First-principles data

According to r²SCAN+rVV10, a shorted capacitor of monoclinic (P21/c) HfO2 (001) between RuAl(110) electrodes (8 cation planes thick, clamped to the polar phase's lattice, twofold axis a along the polar phase's long axis, CsCl-type RuAl strained to fit the film, abrupt single-domain model, at the wider of its two interfaces) (remark: not checked against measurements) has a Hf(film)–Ru(electrode) contacts per unit interface area of 14.0 per nm², a length of the shortest contact between hafnium in the film and ruthenium in the electrode of 2.79 Å, a mean contact distance d(Hf_film–Ru_electrode) of 3.18 Å, a Hf(film)–Al(electrode) contacts per unit interface area of 12.7 per nm², a length of the shortest contact between hafnium in the film and aluminum in the electrode of 2.89 Å and a mean contact distance d(Hf_film–Al_electrode) of 3.25 Å. According to binary-encounter-Bethe (BEB) theory on G0W0 levels//ωB97X-D3(BJ), gaseous S(OEt)2 (name: diethoxosulfur) (remark: this method missed its lab check) has a σ_max (total electron-impact ionization) of 18.7 Å². At the r²SCAN level, barium-doped Hf0.5Zr0.5O2 in the polar Pca2_1 phase, Ba on 3.12% of cation sites with compensating V_O on 1.56% of O sites (coherent with the (111) plane of the polar phase at -1% biaxial strain, in its own most stable orientation, one SQS supercell (Zr16Hf15BaO63)) (remark: not checked against measurements) shows a calculated bandgap (counting any defect levels) of 4.3 eV. According to HSE06 on r²SCAN+rVV10 geometries, beryllium-doped ZrO2 in the polar Pca2_1 phase, Be on 3.12% of cation sites with compensating V_O on 1.56% of O sites (uniform cation-plane-crossing switching path through Pbcm (oxygen crosses), (111) film, ε_biax = 0%, one quasirandom Zr31BeO63 cell) (remark: not checked against measurements) has a polarization switching barrier of 176.7 meV per formula unit. At the r²SCAN level, the 108 O atoms in amorphous Ga2O3 (defect-free, quenched sample 5) (remark: such values missed their lab check; a learned potential made the glass) shows an absolute oxygen-17 quadrupolar coupling C_Q averaged over all oxygen atoms of 5.17 MHz, a mean oxygen-17 quadrupolar coupling magnitude C_Q for the 6 atoms with 2 metal nearest neighbours of 5.40 MHz, a mean oxygen-17 quadrupolar coupling magnitude C_Q for the 94 atoms with 3 metal nearest neighbours of 5.37 MHz and a mean oxygen-17 quadrupolar coupling magnitude C_Q for the 8 atoms with 4 metal nearest neighbours of 2.66 MHz. According to B3LYP-D4/C-PCM, the second intermediate on the aqueous F⁻ pathway for breaking the Si-Ge bond of the SiH2(GeH3)-GeH3 cluster representing SiGe (6 further explicit waters, etchant at 1 mol/L, associative path; at this point: with the bond broken and a new group on the center) has a Si–Ge(leaving group) distance of 4.360 Å, a Si–F bond distance (new bond) of 1.665 Å and an angle between the newly bound group and the leaving group at the reaction center of 82 °. At the r²SCAN level, a defect pair of a magnesium-on-gallium substitution and a manganese-on-gallium substitution (Mg_Ga–Mn_Ga) in wurtzite GaN (space group P63mc) (charge -1, Cs symmetry, local vibrational mode: the 2nd highest of 4, in a phonon gap) (remark: its lab check passed, but had no case like this) shows a harmonic frequency ω of 372 1/cm and a harmonic vibrational wavenumber after ²⁴Mg → ²⁶Mg substitution of the defect Mg atom of 367 1/cm. At the binary-encounter-Bethe (BEB) theory on G0W0 levels//ωB97X-D3(BJ) level, gaseous [InH3]2 (name: indium trihydride dimer) (remark: not checked against measurements) shows an electron-impact ionisation rate coefficient for Maxwellian electrons at kT = 2 eV of 3e-16 m³/s, an electron-impact ionisation rate coefficient for Maxwellian electrons at kT = 3 eV of 2.6e-15 m³/s, an electron-impact ionisation rate coefficient for Maxwellian electrons at kT = 5 eV of 1.7e-14 m³/s and an electron-impact ionisation rate coefficient for Maxwellian electrons at kT = 10 eV of 8.2e-14 m³/s. According to RPBE at r²SCAN's lattice, a defect pair of sulfur at a substitutional site and a fluorine interstitial defect (S_Si–F_i) in diamond cubic Si (space group Fd-3m) (charge 0, C1 but nearly Cs symmetry, local vibrational mode: the only one, mainly a stretch of Si-F) has a harmonic vibrational frequency (64-site supercell, single k-point) of 757 1/cm. According to PBEsol on r²SCAN geometries, dissolved Sc in IrO2 (space group P42/mnm) (rich limits set by the pure elements or spontaneous vacancies, ignoring other compounds) (remark: the same calculation in r2SCAN missed its lab check) has an activation energy for Ir-vacancy-mediated diffusion at equilibrium under Ir-rich conditions, referenced to the most stable site of 7.58 eV and an O-rich equilibrium activation enthalpy of diffusion via V_Ir, with its most stable site as the zero of energy of 4.92 eV. According to TASK, near-interfacial O_i defect in an a-HfO2/a-InGa3Zn2O8 stack (0.4 Å into the amorphous InGa3Zn2O8 from interface 2, bonded to 1 Ga + 1 Hf + 1 O at charge 0, bonded to 1 Ga + 2 Hf + 1 Zn at charge -2) (remark: one site in one model; shallow levels aren't counted) has a stable charge state at the VBM of amorphous InGa3Zn2O8 of 0.00 e and a stable charge state at the CBM of amorphous InGa3Zn2O8 of -2 e. According to PBEsol ΔSCF on r²SCAN+rVV10 geometries, a surface O atom (bonded to 4 La; 3.1 Å below the adsorbate-free surface's top heavy atom) beside intact adsorbed HCOOH on hydroxylated hexagonal La2O3(0001) (10.0 OH/nm²) (θ = 0.83 nm⁻²) (remark: its lab check passed, but had no case like this; one of several forms of this termination; the surface is metastable, as it has a lower form; at best metastable, as a reacted form is lower; a bond of the surface opens; a little less sure, as it converged slowly) has an EB(O 1s) (adsorbate-free surface E_vac = 0, calibrated to one experimental line) of 532.05 eV. At the PBEsol on r²SCAN+rVV10 geometries level, a free-standing wurtzite (P6_3mc) GaN(10-10) slab with 6 cation layers (2×1, bare, 1 In for Ga per cell (33 Å²), dopants in the middle layers of the film) (remark: not checked against measurements) shows a solution energy (taking up wurtzite InN and giving off wurtzite GaN) of 0.329 eV per In and a magnitude of the doping-induced change in the vacuum-level step of 0.09 eV. At the r²SCAN with a full core hole level, an O atom (neighbours Ga at 1.80 Å (which has 4 O), Zn at 1.89 Å (4 O), Zn at 1.98 Å (4 O)) in amorphous GaZnO_x (Ga/Zn = 1/5) (undefected host, quenched structure no. 3, broadening width 1 eV, energies corrected to reproduce the experimental peak in ZnO) (remark: not checked against measurements; a learned potential made the glass) shows an O K-edge absorption cross section at the 1st of 2 peaks of 1.24 Mb and an O K-edge XAS peak cross-section (peak 2 of 2) of 0.42 Mb. According to rev-vdW-DF2, the band of the symmetric N-H stretch of NH2 bonded to Si (one mode per cell) at the reacting site after the step Ru(dmbd)(CO)3 → Ru(dmbd)(CO)2* + CO (dmbd = 2,3-dimethylbutadiene) on β-Si3N4(0001) with 6.0 NH2 and 6.0 NH per nm² (1.5 nm² cell) (remark: such values missed their lab check in r2SCAN+rVV10; the product may have lower forms) has a harmonic frequency ω of 3370 1/cm. At the HSE06 level, a gold interstitial defect (Au_i) in ordered Hf0.5Zr0.5O2 (space group P21) (ordered compound, μi set to the pure elements) (remark: a lower state may be missing; not checked against measurements) shows a formation energy with the Fermi level at midgap of 7.14 eV, a preferred defect charge q with the electron chemical potential at mid-gap of 1 e, an E_f(q = +4, EF = E_VBM) of 0.47 eV, an E_f(q = +3, EF = E_VBM) of 0.76 eV, an E_f(q = +1, EF = E_VBM) of 4.27 eV and an E_f(q = -1, EF = E_VBM) of 11.15 eV. According to r²SCAN on HSE06 geometries, a defect pair of a boron-on-silicon substitution and a boron-on-silicon substitution (B_Si–B_Si) in hafnon (HfSiO4) (charge -1, spin 1/2, about C1 symmetry, nucleus: O with 1 B at 1.50 Å and 2 Hf at 2.08 to 2.22 Å, 2.86 Å from the atom with the most spin) (remark: this charge is never the stable one) has a ¹⁷O quadrupolar coupling constant CQ of -3.30 MHz and a net spin within the atom's Voronoi cell of 0.044 electrons. At the LAK on r²SCAN geometries level, an In atom (with a share of the trapped electrons; neighbours O at 2.23, 2.23 and 2.33 Å; nearest metal Zn at 2.84 Å; 2.91 Å from the defect) at interstitial H (charge -1; as a hydroxyl; nearest metals Ga at 2.3 Å, Ga at 2.4 Å, In at 2.8 Å, In at 2.8 Å and Zn at 2.9 Å) in amorphous In-Ga-Zn oxide (In:Ga:Zn = 1:1:2) (remark: such values missed their lab check, which had only other elements; a learned potential made the glass; it may ionize in a larger cell; metals trap two of the electrons, and in HSE06 such forms are almost never as stable as charge +1; includes a lasting rearrangement of the glass; the sign means little, as η is near 1) shows a ¹¹⁵In C_Q of -208 MHz and an EFG tensor asymmetry of 0.91. According to RPBE//rev-vdW-DF2, the step Rh(1,5-COD)(Cp)* + O* ⟶ Rh(cyclo[CCH2CH2CHCHCH2CH2CH])(Cp)* + OH* on the (100) surface of Rh (cod: 1,5-cyclooctadiene) (remark: this method puts whole depositions too far uphill; an adsorbate's ring lies on the surface, and has nearly left its metal) has an energy change of the surface reaction, each species adsorbed on its own of -0.85 eV. According to HSE06 ΔSCF on r²SCAN geometries, a defect pair of an arsenic-on-germanium substitution and an antimony-on-germanium substitution (As_Ge–Sb_Ge) in rutile GeO2 (space group P42/mnm) (charge 0, atom: O with 1 Ge at 1.83 Å, 1 Sb at 1.91 Å and 1 As at 2.14 Å, 1.9 Å from the defect) (remark: such values missed their lab check) has an O 1s core-level shift relative to the perfect crystal of -0.71 eV. According to LDA, layered hexagonal AlN co-doped with 16.7 cat% Mg and 16.7 cat% Hf, held flat (epitaxial constraint: wurtzite-phase (0001), biaxial strain -2%, single quasirandom configuration, Al32Mg8Hf8N48) (remark: not checked against measurements) has an energy referenced to the wurtzite film of 370.0 meV per formula unit. According to r²SCAN on HSE06 geometries, Mg on In's site next to Mg on In's site in bixbyite In2O3 (space group Ia-3) (charge -1, spin 1/2, on the In site with 6 O at a mean 2.18 Å and the In site with 6 O at a mean 2.19 Å, about C1 symmetry, nucleus: Mg with 6 O at 2.12 to 2.26 Å, part of the defect, 2.26 Å from the atom with the most spin) (remark: this charge is never the stable one) has a ²⁵Mg NQCC of 5.22 MHz and a net spin within the atom's Voronoi cell of -0.004 electrons. According to r²SCAN, a Zn atom (bonded to 4 O; 2.52 Å from the defect) at interstitial H (charge +1; as a hydroxyl; nearest metals In at 2.5 Å, Zn at 2.5 Å, Zn at 2.5 Å, Ga at 2.8 Å and Zn at 3.1 Å) in InGaZnO4 in the amorphous phase (remark: not checked against measurements; a learned potential made the glass; without the cell's charged background, about 0.2 eV higher per unit of positive charge; with the core hole its sign may differ) has an initial-state Zn 1s core-level shift (CLS) from the mean Zn binding energy in the defect-free film of 0.53 eV and a Zn 1s BE shift (initial state only, same atom, defective minus pristine) of 0.41 eV. At the r²SCAN+rVV10//rev-vdW-DF2 level, the reaction Ru(dmpd)2* → Ru(dmpd)* + dmpd* on Ru(10-15) precovered with 5.9 O per nm² (1.69 nm² cell, dmpd: 2,4-dimethylpentadienyl) (remark: the same calculation in rev-vdW-DF2 missed its lab check on clean surfaces' barriers; the layer rearranges into a higher form than its reference, and a lower one may exist; the search may have missed a lower arrangement of the layer; only an estimate, as no saddle converged; it binds differently on the clean surface; DFT didn't follow the whole path; the clean surface's value is doubtful) shows a TS energy shift, covered minus clean surface, gas-referenced of 2.41 eV. At the HSE06 on r²SCAN+rVV10 geometries level, wurtzite AlN alloyed with B and La at 4.17% and 4.17% of the cation sites, respectively (stress-free, one Al44B2La2N48 SQS, homogeneous ferroelectric reversal along the path through the layered-hexagonal nonpolar reference) (remark: not checked against measurements) shows a polarization switching barrier of 296.7 meV per formula unit. According to r²SCAN, an isolated 3.9 nm thick (100) slab of PtAl (space group P213) (thickness: 32 atomic layers, termination on both faces: Al/Pt cut 0.92 Å above the next Al/Pt layer, temperature: 300 K, current direction: more conductive in-plane <100>, projection: atomic spheres) has a relative contribution of atomic layer 13 from the top (aluminum and platinum) to the ballistic conductance of 2.3 %, a relative contribution of atomic layer 14 from the top (aluminum and platinum) to the ballistic conductance of 2.6 %, a relative contribution of atomic layer 15 from the top (aluminum and platinum) to the ballistic conductance of 2.5 %, a relative contribution of atomic layer 16 from the top (aluminum and platinum) to the ballistic conductance of 2.7 %, a relative contribution of atomic layer 17 from the top (aluminum and platinum) to the ballistic conductance of 2.5 % and a relative contribution of atomic layer 18 from the top (aluminum and platinum) to the ballistic conductance of 2.7 %. At the HSE06 on r²SCAN geometries level, an O atom (bonded to 2 In and 1 Ga; 3.86 Å from the defect) at an O vacancy (charge +2; the missing O was bonded to 1 In and 3 Ga; nearest metals Ga at 2.2 Å, Ga at 2.3 Å, Ga at 2.3 Å, In at 2.7 Å and Ga at 3.0 Å) in amorphous In-Ga oxide (In:Ga = 1:1) (remark: such values missed their lab check; a learned potential made the glass) shows an electric quadrupole coupling constant C_Q of the O-17 nucleus of 5.00 MHz. According to harmonic transition-state theory on optB88-vdW//rev-vdW-DF2, the elementary step H2* → 2 H* on the Al/Ni-terminated (110) surface of NiAl bearing 14.9 preadsorbed H per nm² (surface cell area 0.94 nm²) (remark: the same calculation in rev-vdW-DF2 missed its lab check on clean surfaces' barriers; the layer rearranges into a higher form than its reference, and a lower one may exist; DFT didn't follow the whole path) has a lg(k_rev/s⁻¹) at 300 °C, site-normalised, unit coverages of 9.1. At the r²SCAN+rVV10 level, a C atom (bonded to 3 H and C; 4.2 Å above the adsorbate-free surface's top heavy atom) of intact adsorbed ZnEt2 on adsorbate-free W(110) (θ = 0.88 nm⁻²) (remark: at best metastable, as a reacted form is lower) shows a shortest C-H bond distance of 1.09 Å, a largest bond length d(C–H) of 1.10 Å and a d(C–C) of 1.52 Å. At the DD-PBE0 + transition-state theory with r²SCAN prefactors level, H interstitial in amorphous In-Mg-O (In:Mg = 5:1) (145-atom model no. 2) (remark: a learned potential made the glass; the activation energy is too high, to judge by measurements on In-Ga-Zn oxides) shows an Arrhenius activation energy of the defect diffusivity (q = +1, 100–400 °C) of 1.48 eV and a log10 of the diffusion prefactor in cm²/s (charge +1, 100 to 400 °C) of -0.9. According to rev-vdW-DF2, SiH2Cl adsorbed on Si-terminated MnP-type RhSi(011) (axes b < a < c) precovered with 8.8 Cl per nm² (1.58 nm² cell) (remark: the layer rearranges into a higher form than its reference, and a lower one may exist; an adsorbed state may be short-lived) has a nearest surface Rh distance from adsorbate Si of 2.32 Å, a nearest surface Rh distance from adsorbate H of 1.84 Å, a nearest surface Si distance from adsorbate Cl of 2.28 Å, a longest Si–H bond in the adsorbed species of 1.60 Å and a Si-Cl bond length of the adsorbed species of 2.31 Å. At the r²SCAN+rVV10 level, the etch reaction PbF2(s) + PMe3(g) → PbF2(PMe3)(g) of PbF2 (bulk) (space group Fm-3m) shows an overall ΔE per removed atom of 1.52 eV.